First-principles data

1. Sc6AsP3S2 (C2/m): r2SCAN meta-GGA unscreened Drude plasma frequency ħω_p 4.32 eV, lowest bare plasma energy over all polarisations 4.18 eV, lowest plasmon excitation energy 18.30 eV, absorptance averaged over the solar spectrum in the opaque limit 60 %, luminous transmittance of a 10 nm thick film 47 %, spectral extent of optical hyperbolicity 0.00 eV
2. Ca2 O6 Ru1 Sb1 (No. 14): HSE06 hybrid DFT calculated minimum direct band gap 2.26 eV
3. Cu1 Mg1 Ni2 (No. 139): r2SCAN meta-GGA absolute value of eQV_zz/h at the nickel nucleus 4.34 MHz, highest-frequency Ni NQR line 2.17 MHz, EFG V_zz (Cu) -2.40 ×10²¹ V/m², (V_xx − V_yy)/V_zz at the Cu site 0.00, absolute value of eQV_zz/h at the copper nucleus 12.8 MHz, highest-frequency Cu NQR line 6.39 MHz
4. As2 K4 O16 U3 (No. 14): r²SCAN shifted to the HSE06 gap + SOC lowest photon energy with direct absorption coefficient α_dir ≥ 1 μm⁻¹ 3.67 eV, calculated absorption onset energy minus bandgap 0.05 eV, lowest photon energy with direct absorption coefficient α_dir ≥ 10 μm⁻¹ 4.16 eV, direct absorption coefficient at 589 nm 0.00 per μm, photovoltaic efficiency limit of a 0.5 μm film from direct optical transitions 0.7 %
5. AgTeS (P1): r²SCAN+rVV10 shifted to the HSE06 gap zero-frequency electronic refractive index 3.87, optical dielectric constant 15.0, refractive index at a wavelength of 589 nm 4.26, static electronic birefringence 1.019, optical birefringence at 589 nm 0.779, lowest photon energy with direct absorption coefficient α_dir ≥ 1 μm⁻¹ 1.04 eV
6. Mn1 Sc1 Zn17 (No. 160): r2SCAN meta-GGA Sc atomic magnetic moment μ(Sc) 0.05 μB, Mn atomic magnetic moment μ(Mn) 4.23 μB
7. Ba3 Co1 O9 Sn2 (No. 164): r²SCAN+U slope of E_g versus pressure 10.1 meV/GPa, calculated dE_g/d ln V -1.56 eV, calculated volume deformation potential of the minimum direct band gap -1.49 eV, d ln μ/d ln V of the magnetic moment μ -0.02, inverse volume compressibility 154 GPa
8. Y3Ag3HfSe8 (R-3m): r²SCAN+rVV10 shifted to the HSE06 gap calculated absorption onset energy minus bandgap 0.46 eV, lowest photon energy with direct absorption coefficient α_dir ≥ 10 μm⁻¹ 2.80 eV, direct absorption coefficient at 589 nm 0.0089 per μm, photovoltaic efficiency limit of a 0.5 μm film from direct optical transitions 10.0 %
9. Au2 Nb4 Ta5 (No. 2): r2SCAN meta-GGA ω_p 3.41 eV, v_F,rms 3.02 ×10⁵ m/s, resistivity–mean free path product (ρλ) 14.2 ×10⁻¹⁶ Ω m², ħω_p,min 2.95 eV, maximum plasma energy ħω_p 3.93 eV, electrical resistivity times electron mean free path (ρ·λ) for transport along the best axis 11.1 ×10⁻¹⁶ Ω m²
10. Dy1 P1 S3 Se1 (No. 2): r²SCAN+rVV10 (remark: 4f levels left out) E above hull 14 meV per atom, crystal density 4.17 g/cc
11. Ca2 Pd1 Si1 (No. 160): r²SCAN+rVV10 EFG V_zz (Pd) 12.2 ×10²¹ V/m², (V_xx − V_yy)/V_zz at the Pd site 0.00, absolute value of eQV_zz/h at the palladium nucleus 195 MHz, highest-frequency Pd NQR line 58.4 MHz, EFG V_zz (Si) 3.00 ×10²¹ V/m², (V_xx − V_yy)/V_zz at the Si site 0.00
12. Rh1 Sr3 Zn2 (No. 62): r2SCAN meta-GGA ω_p 2.02 eV, v_F,rms 2.84 ×10⁵ m/s, resistivity–mean free path product (ρλ) 37.1 ×10⁻¹⁶ Ω m², ħω_p,min 1.46 eV, maximum plasma energy ħω_p 2.76 eV, electrical resistivity times electron mean free path (ρ·λ) for transport along the best axis 22.3 ×10⁻¹⁶ Ω m²
13. Ni1 Pt3 (No. 12): r2SCAN meta-GGA avg. Bader charge (Ni) 0.53 e, avg. Bader charge (Pt) -0.18 e
14. Ba4 O10 Pd1 Ti2 (No. 64): r2SCAN meta-GGA average Bader volume of Ba 23.1 Å³, average Bader volume of Pd 10.6 Å³, average Bader volume of Ti 6.9 Å³, average Bader volume of O 13.7 Å³
15. Na2Mn2VTe6 (C2/m): r²SCAN+rVV10 occupation n_3d per Mn atom 5.4, Mn 3d-band center vs. E_F (occupied states) -3.59 eV, occupation n_3d per V atom 3.8, V 3d-band center vs. E_F (occupied states) -1.42 eV, occupation n_5s per Te atom 1.8, Te 5s-band center vs. E_F (occupied states) -11.16 eV
16. LaIrPd2Al4 (R-3m): r2SCAN meta-GGA spectral extent of optical hyperbolicity 0.00 eV, mean imaginary dielectric constant ε₂ due to interband transitions at wavelengths of 800 to 2500 nm 32